Formula & Space group & System & Method & Remark & Substitution energy [eV] \\
\hline
Cd$_6$S$_4$SeTe & P1, triclinic & manganese incorporated on the cadmium sublattice (next to 2 S, 1 Se and 1 Te), 1/12 substitution & hybrid DFT (HSE06) & - & -0.61 \\
magnesium molybdenum nitride (MgMoN$_2$) & P6$_3$/mmc, hexagonal & beryllium incorporated on the magnesium sublattice, 1/8 substitution & PET-OMAD-S (machine-learned potential) & - & 1.39 \\
Ca$_4$Cu intermetallic & Cc, monoclinic & lithium incorporated on the copper sublattice, 1/6 substitution & DFT (r2SCAN) & - & 0.04 \\
rhodium zinc germanide (Rh$_4$ZnGe$_2$) & P4/mmm, tetragonal & lithium incorporated on the zinc sublattice, 1/4 substitution & r2SCAN+rVV10 & doubtful: it includes the strain energy of another functional's geometry & -0.26 \\
Cd$_3$Zn$_3$SeTe$_5$ & P1, triclinic & indium incorporated on the cadmium sublattice (site 2 of 3), 1/6 substitution & DFT (r2SCAN) & doubtful & 0.98 \\
La$_3$CuSiSe$_7$ & P6$_3$, hexagonal & bismuth incorporated on the selenium sublattice (site 2 of 3), 1/14 substitution & DFT (PBEsol) & - & 3.19 \\
Ca2CuZn4Si3 & C222 & Sn substituting for Si (4-fold site), 1 in 9 & BEEF-vdW & - & -0.15 \\
LaIrSn intermetallic & P31m, trigonal & arsenic incorporated on the tin sublattice, 1/9 substitution & PET-OMAD-S (machine-learned potential) & - & 0.03 \\
gamma-Nb$_5$Si$_3$ & - & arsenic incorporated on the silicon sublattice, 1/12 substitution & DFT (r2SCAN) & - & -0.05 \\
ordered In$_{0.25}$Ga$_{0.375}$Al$_{0.375}$P & Pm, monoclinic & titanium incorporated on the aluminum sublattice (site 2 of 3), 1/6 substitution & r2SCAN+rVV10 & - & 0.77 \\
CdSiP$_2$ chalcopyrite & - & platinum incorporated on the cadmium sublattice, 1/10 substitution & optB88-vdW & doubtful: it includes the strain energy of another functional's geometry & 0.46 \\
T′-La$_2$CuO$_4$ & - & magnesium incorporated on the copper sublattice, 1/5 substitution & hybrid DFT (HSE06) & - & -3.65 \\
BaGaAl intermetallic & P4/nmm, tetragonal & mercury incorporated on the gallium sublattice, 1/8 substitution & PBEsol+D3(BJ) & doubtful: it includes the strain energy of another functional's geometry & 0.16 \\
Cd$_5$ZnS$_5$Te & P3m1, trigonal & gallium incorporated on the cadmium sublattice (site 1 of 5), 1/20 substitution & hybrid DFT (HSE06) & doubtful: it includes the strain energy of another functional's geometry & 1.11 \\
Sr$_2$Pt$_3$Zn$_4$In intermetallic & C222, orthorhombic & aluminum incorporated on the zinc sublattice (site 1 of 3), 1/12 substitution & hybrid DFT (HSE06) & - & -0.73 \\
LiNbO3-type ZnSnO$_3$ & R3c, rhombohedral & hafnium incorporated on the tin sublattice, 1/8 substitution & MACE-MPA-0 (machine-learned potential) & - & -5.55 \\
Ti4GeN2 & Cmcm & Sn substituting for Ti (14-fold site), 1 in 24 & hybrid DFT (HSE06) & - & 4.46 \\
Zr$_2$PS$_2$ & R-3m, rhombohedral & selenium incorporated on the sulfur sublattice, 1/14 substitution & HSE06+D3(BJ) & - & 0.41 \\
Ag$_3$PS$_4$ & Pmn2$_1$, orthorhombic & rhodium incorporated on the phosphorus sublattice, 1/4 substitution & DFT (LDA) & doubtful: it includes the strain energy of another functional's geometry & 1.60 \\
S & P3$_2$, trigonal & substitutional magnesium (site 1 of 2), 1/27 substitution & r2SCAN+D3(BJ) & - & -1.28 \\
lanthanum scandium rhodium silicide (LaScRhSi$_2$) & I-4m2, tetragonal & aluminum incorporated on the silicon sublattice, 1/10 substitution & PET-MAD-S 1.6 (machine-learned potential) & - & 0.80 \\
H$_6$AlO$_4$Br & C2/c, monoclinic & chlorine incorporated on the bromine sublattice, 1/4 substitution & DFT (PBEsol) & doubtful: the cell isn't fully relaxed & -0.27 \\
In$_2$Ga$_4$P$_5$Sb & Cm, monoclinic & tin incorporated on the gallium sublattice (site 4 of 4), 1/12 substitution & WC & doubtful: it includes the strain energy of another functional's geometry & 1.36 \\
bandylite (H$_4$CuBO$_4$Cl) & - & aluminum incorporated on the boron sublattice, 1/4 substitution & SevenNet-0 (machine-learned potential) & - & -1.20 \\